Calculated properties

1. α-In$_2$Se$_3$ bilayer whose upper layer (4-fold side down) shifts laterally from BcCaB to CaAbC over an AcBbA lower layer (4-fold side up), biaxial strain of +4%, stacking sequence read from the bottom up, capital letters denote anions: r2SCAN+rVV10 (remark: not checked against measurements) lattice constant set equal to that of the correspondingly strained monolayer 4.189 angstrom, magnitude of the electrostatic potential step across a lone α-In2Se3 layer on this lattice 1.277 V, change in the electrostatic potential offset (upper vacuum plateau minus lower) -56.7 mV, switchable P_2D (half the absolute change in vertical dipole per area) 0.251 pC/m, binding energy per area between adjacent layers 15.18 meV/Å^2, maximum shear stress along the interlayer sliding path 375 MPa
2. CoSi in P2$_1$3, #198, off-center C on Co's site: DFT-r2SCAN (remark: not checked against measurements) defect formation energy relative to the lowest-energy C site at the Co-rich limit where a native defect becomes spontaneous 2.73 eV, defect formation energy relative to the lowest-energy C site at the Si-rich limit where a native defect becomes spontaneous 0.00 eV, E$_f$ − E$_f$,min for C sites at mid-range chemical potentials 1.05 eV
3. amorphous In-Ga-Zn oxide (In:Ga:Zn = 5:1:6), O atom (bonded to 1 Ga and 3 Zn; 3.35 Å from the defect) at an O vacancy holding one H (charge -1; as H on metal; the missing O was bonded to 2 In and 2 Zn; nearest metals Zn at 2.0 Å, Zn at 2.1 Å, In at 2.1 Å, In at 2.3 Å and In at 3.7 Å): LAK on r2SCAN geometries (remark: such values missed their lab check; a learned potential made the glass; metals trap two of the electrons, and in HSE06 such forms are almost never as stable as charge +1; includes a lasting rearrangement of the glass) NQCC C_Q for ¹⁷O -2.20 MHz
4. the reaction Al(iPr-amd)(CH3)* → Al(CH3)* + iPr-amd* on Al-terminated θ-CuAl2(001), iPr-amd: N,N'-diisopropylacetamidinate: rev-vdW-DF2 (remark: this method missed its lab check; the saddle has no imaginary mode on a rigid slab) activation energy (E$_a$) relative to the adsorbed reactant state 0.97 eV
5. fluorinated wurtzite ZnO(10-10), with 11.9 F per nm², ligand transfer F* + AlCl(CH3)2 → CH3* + AlFCl(CH3), which hands CH3 to a top Zn atom (originally bonded to 4 F and 1 O), 1.34 nm² cell: rev-vdW-DF2//r2SCAN+rVV10 (remark: r2SCAN+rVV10 missed its lab check on barriers; a higher saddle may lie on the way; a lower path may exist; the surface is metastable, as it has a lower form) intrinsic barrier from the adsorbed state 0.99 eV, E$_{TS}$ − E$_{separated}$ reactants -0.70 eV, reverse activation energy from the adsorbed products 1.31 eV, maximum energy climb along the path through desorption, from any state to a later one 1.58 eV
6. polar orthorhombic (Pca21) Hf0.5Zr0.5O2 with Ga on 6.25% of the cation sites and compensating vacancies on 1.56% of the O sites, (111) film at 0% biaxial strain, one quasi-random Hf15Zr15Ga2O63 cell, single domain, axis 1 the long one and 3 along the polarization as counted from fluorite: DFT-PBEsol (remark: not checked against measurements) e33 piezoelectric coefficient -1.23 C/m2, e31 piezoelectric coefficient -1.37 C/m2, e32 piezoelectric coefficient -1.54 C/m2, e15 piezoelectric coefficient -0.24 C/m2, e24 piezoelectric coefficient 0.91 C/m2
7. crystalline SnF$_4$ in I4/mmm, etch reaction SnF4(s) + 2 CH4(g) → SnF2(CH3)2(g) + 2 HF(g): r2SCAN+rVV10 net reaction energy per atom removed 3.21 eV
8. wurtzite CdSe, silicon interstitial: DFT-HSE06 (remark: the guest may have taken a host atom's site) nearest-neighbour Si–Se distance, charge state +4 2.28 angstrom
9. clean (100) surface of germanium with p(2×2) ordering of buckled dimers, surface Ge atom (bonded to 2 Ge, and to O of the adsorbate; 0.8 Å below the adsorbate-free surface's top heavy atom) beside reacted N2O (split into N2 (with no bond to the surface) and O (on Ge)), surface coverage 0.78 nm⁻²: r2SCAN+rVV10 (remark: other products may be lower) smallest bond length d(Ge–Ge) 2.43 angstrom, maximum bond distance r$_{max}$(Ge–Ge) 2.44 angstrom, bond length between surface Ge and adsorbate O 1.74 angstrom
10. gaseous [ZnHEt]2: PBE0-D3(BJ) total dipole moment 0.04 D, HOMO energy, E$_{HOMO}$ -6.87 eV, calculated HOMO–LUMO gap 5.37 eV, zero-point vibrational energy (ZPVE) 373.8 kJ/mol, entropy at 298 K and standard pressure 439 J/(mol K), harmonic vibrational frequency of the most intense IR band 1096 cm^-1
11. aqueous [ReO3(O2)]⁻, roughly trigonal bipyramidal, singlet, ligand bound by 2 O; ligand, in any protonation state: peroxide: ωB97M-V/SMD//B3LYP-D4 with no outer waters Re partial atomic charge (IAO) 2.23 e, net charge on the O$_2$ ligand from IAO population analysis -1.01 e, IAO atomic charge averaged over the oxo O atoms -0.74 e
12. self-supporting (110)-cut sheet of tetragonal anatase (I41/amd) TiO$_2$ made up of 8 layers of cations, no adsorbates: r2SCAN+rVV10 (remark: not checked against measurements) γ$_{surf}$ (mean of both faces) 1.50 J m⁻², unsigned vacuum potential jump ΔV$_{vac}$ between opposite faces 0.00 eV